Within B3LYP-D4/C-PCM with no outer waters, [Pt(C2H4NO2)(H2O)2]⁺ dissolved in water (square planar, singlet, ligand bound by 1 amine N and 1 carboxyl O; ligand, in any protonation state: glycinate) is found to have a length of the O–H bond to the most positive H atom of 0.975 angstrom, a zero-point energy of 322.4 kJ mol⁻¹ and a platinum coordination number (CN) of 4. the Fe(CN)5(H2O)³⁻ ion in water solution (octahedral, singlet, ligand bound by 5 C; ligand, in any protonation state: cyanide) was studied in B3LYP-D4/C-PCM with no outer waters (remark: a species may have a lower form), where its length of the O–H bond to the most positive H atom equals 0.970 angstrom, its zero-point energy equals 172.3 kJ mol⁻¹ and its iron coordination number (CN) equals 6. Within B3LYP-D4/C-PCM with no outer waters, aqueous [Ti(H2PO2)(OH)3(H2O)2] (distorted octahedral, singlet, ligand bound by 1 O; ligand, in any protonation state: hypophosphite) is found to have a length of the O–H bond to the most positive H atom of 0.971 angstrom, a zero-point energy of 303.0 kJ mol⁻¹ and a titanium coordination number (CN) of 6. Within B3LYP-D4/C-PCM with no outer waters, [Ru(C4H4O6)(H2O)4]⁺ dissolved in water (octahedral, doublet, ligand bound by 1 alcohol O and 1 carboxyl O, protonated at alcohol O and carboxyl O; ligand, in any protonation state: L-tartrate) is found to have a length of the O–H bond to the most positive H atom of 0.973 angstrom, a zero-point energy of 513.9 kJ mol⁻¹ and a ruthenium coordination number (CN) of 6. Within B3LYP-D4/C-PCM with no outer waters, [Sc(SO4)(H2O)5]⁺ dissolved in water (pentagonal bipyramidal, singlet, ligand bound by 2 sulfuryl O; ligand, in any protonation state: sulfate) is found to have a length of the O–H bond to the most positive H atom of 0.971 angstrom, a zero-point energy of 367.3 kJ mol⁻¹ and a scandium coordination number (CN) of 7. [NbO(HPO4)(OH)2(H2O)]- (solvent: water) (distorted octahedral, singlet, ligand bound by 2 phosphoryl O, protonated at phosphoryl O; ligand, in any protonation state: phosphate) was studied in B3LYP-D4/C-PCM with no outer waters, where its length of the O–H bond to the most positive H atom equals 0.972 angstrom, its zero-point energy equals 212.6 kJ mol⁻¹ and its niobium coordination number (CN) equals 6. Within B3LYP-D4/C-PCM with no outer waters, aqueous [ZnF2(H2O)4] (octahedral, singlet) is found to have a length of the O–H bond to the most positive H atom of 0.971 angstrom, a zero-point energy of 258.5 kJ mol⁻¹ and a zinc coordination number (CN) of 6. aqueous [Hf(C2O4)2(H2O)4] (square antiprismatic, singlet, ligand bound by 4 carboxyl O; ligand, in any protonation state: oxalate) was studied in B3LYP-D4/C-PCM with no outer waters, where its length of the O–H bond to the most positive H atom equals 0.972 angstrom, its zero-point energy equals 401.2 kJ mol⁻¹ and its hafnium coordination number (CN) equals 8. Within B3LYP-D4/C-PCM with no outer waters, [Hf(C2H5NO2)(OH)2(H2O)3]²⁺ in aqueous solution (distorted pentagonal bipyramidal, singlet, ligand bound by 2 carboxyl O, protonated at amine N; ligand, in any protonation state: glycinate) is found to have a length of the O–H bond to the most positive H atom of 0.971 angstrom, a zero-point energy of 472.8 kJ mol⁻¹ and a hafnium coordination number (CN) of 7. Within B3LYP-D4/C-PCM with no outer waters, [Ni(C3H4N2)2(H2O)4]²⁺ in aqueous solution (octahedral, triplet, ligand bound by 2 ring N, protonated at ring N ×2; ligand, in any protonation state: imidazole) is found to have a length of the O–H bond to the most positive H atom of 0.971 angstrom, a zero-point energy of 644.7 kJ mol⁻¹ and a nickel coordination number (CN) of 6. Within B3LYP-D4/C-PCM with no outer waters, aqueous [TiO(H3SiO4)(OH)2]⁻ (tetrahedral, singlet, ligand bound by 1 O, protonated at O ×3; ligand, in any protonation state: silicate) is found to have a length of the O–H bond to the most positive H atom of 0.969 angstrom, a zero-point energy of 197.7 kJ mol⁻¹ and a titanium coordination number (CN) of 4. aqueous [HfF(OH)2(H2O)4]⁺ (pentagonal bipyramidal, singlet) was studied in B3LYP-D4/C-PCM with no outer waters, where its length of the O–H bond to the most positive H atom equals 0.971 angstrom, its zero-point energy equals 325.2 kJ mol⁻¹ and its hafnium coordination number (CN) equals 7. [Cu(C2H4N4)(OH)(H2O)3]⁺ dissolved in water (square pyramidal, doublet, ligand bound by 1 ring N, protonated at ring N; ligand, in any protonation state: 3-amino-1,2,4-triazole) was studied in B3LYP-D4/C-PCM with no outer waters, where its length of the O–H bond to the most positive H atom equals 0.972 angstrom, its zero-point energy equals 431.1 kJ mol⁻¹ and its copper coordination number (CN) equals 5. aqueous [Pt(NH3)3(H2O)]²⁺ (square planar, singlet) was studied in B3LYP-D4/C-PCM with no outer waters, where its length of the O–H bond to the most positive H atom equals 0.974 angstrom, its zero-point energy equals 378.7 kJ mol⁻¹ and its platinum coordination number (CN) equals 4. Within B3LYP-D4/C-PCM with no outer waters, H2P2O7²⁻ in water (singlet, protonated at phosphoryl O ×2; ligand, in any protonation state: pyrophosphate) is found to have a length of the O–H bond to the most positive H atom of 0.972 angstrom and a zero-point energy of 131.8 kJ mol⁻¹. aqueous [Sc(OH)2(H2O)4]⁺ (octahedral, singlet) was studied in B3LYP-D4/C-PCM with no outer waters (remark: a structure keeps a stray imaginary mode), where its length of the O–H bond to the most positive H atom equals 0.971 angstrom, its zero-point energy equals 315.3 kJ mol⁻¹ and its scandium coordination number (CN) equals 6. Within B3LYP-D4/C-PCM with no outer waters, [Ti(C4H4O6)(OH)2(H2O)2] in water (distorted octahedral, singlet, ligand bound by 1 alcohol O and 1 carboxyl O, protonated at alcohol O and carboxyl O; ligand, in any protonation state: L-tartrate) is found to have a length of the O–H bond to the most positive H atom of 0.972 angstrom, a zero-point energy of 441.5 kJ mol⁻¹ and a titanium coordination number (CN) of 6. Au(H2O)4³⁺ (aq) (singlet with a square-planar ligand arrangement) was studied in B3LYP-D4/C-PCM with no outer waters, where its length of the O–H bond to the most positive H atom equals 0.983 angstrom, its zero-point energy equals 276.8 kJ mol⁻¹, its harmonic Au–ligand symmetric stretching frequency equals 516 cm^-1 and its gold coordination number (CN) equals 4. Within B3LYP-D4/C-PCM with no outer waters, [Ni(C4H5NO4)(H2O)3] in water (octahedral, triplet, ligand bound by 1 amine N and 2 carboxyl O; ligand, in any protonation state: iminodiacetate) is found to have a length of the O–H bond to the most positive H atom of 0.971 angstrom, a zero-point energy of 458.6 kJ mol⁻¹ and a nickel coordination number (CN) of 6. [Fe(C5H9NO2)(OH)(H2O)4]²⁺ in aqueous solution (octahedral, sextet, ligand bound by 1 carboxyl O, protonated at amine N; ligand, in any protonation state: L-prolinate) was studied in B3LYP-D4/C-PCM with no outer waters, where its length of the O–H bond to the most positive H atom equals 0.972 angstrom, its zero-point energy equals 681.2 kJ mol⁻¹ and its iron coordination number (CN) equals 6. [GeCl5(H2O)]- (solvent: water) (singlet with an octahedral ligand arrangement) was studied in B3LYP-D4/C-PCM with no outer waters, where its length of the O–H bond to the most positive H atom equals 0.974 angstrom, its zero-point energy equals 80.9 kJ mol⁻¹ and its germanium coordination number (CN) equals 6. [RuF(OH)3(H2O)2] in water (octahedral, S = 1) was studied in B3LYP-D4/C-PCM with no outer waters, where its length of the O–H bond to the most positive H atom equals 0.973 angstrom, its zero-point energy equals 243.9 kJ mol⁻¹ and its ruthenium coordination number (CN) equals 6. [TiO(C3H2O4)(H2O)3] in water (distorted octahedral, singlet, ligand bound by 2 carboxyl O; ligand, in any protonation state: malonate) was studied in B3LYP-D4/C-PCM with no outer waters, where its length of the O–H bond to the most positive H atom equals 0.972 angstrom, its zero-point energy equals 343.8 kJ mol⁻¹ and its titanium coordination number (CN) equals 6. Within B3LYP-D4/C-PCM with no outer waters, [Ge(C6H6O7)(OH)2(H2O)] in water (trigonal bipyramidal, singlet, ligand bound by 1 alcohol O and 1 carboxyl O, protonated at carboxyl O ×2; ligand, in any protonation state: citrate) is found to have a length of the O–H bond to the most positive H atom of 0.975 angstrom, a zero-point energy of 486.8 kJ mol⁻¹ and a germanium coordination number (CN) of 5.